Simulation summary

| Compound | Space group | Theory | Bulk resistivity times mean free path along the axis where the product is largest [×10⁻¹⁶ Ω m²] |
|---|---|---|---|
| Ta8WMo2 | No. 12 | r²SCAN | 9.22 |
| Ti3Ni3Pd | No. 176 | r²SCAN | 21.0 |
| Sr2Ag4AuZn3 | No. 115 | r²SCAN | 18.4 |
| BaAuIn2Si | No. 107 | r²SCAN | 43.0 |